{"compound": "wurtzite-phase Al₀.₆₇Sc₀.₃₃N(0001) layer between two molybdenum (110) contacts held at the same potential", "system": "8 cation planes thick, ordered alloy with zigzag chains of the rarer cation, bcc Mo strained to fit the film, single domain, with In in place of all the outermost cations at its top interface, polarized toward the top interface, at the interface that the polarization points away from", "method": "r2SCAN+rVV10", "remark": "not checked against measurements; an interface reacted", "areal density of contacts from the film's Sc to the electrode's Mo [per nm²]": 15.7, "shortest length of contacts from the film's Sc to the electrode's Mo [Å]": 2.74, "mean length of contacts from the film's Sc to the electrode's Mo [Å]": 3.28}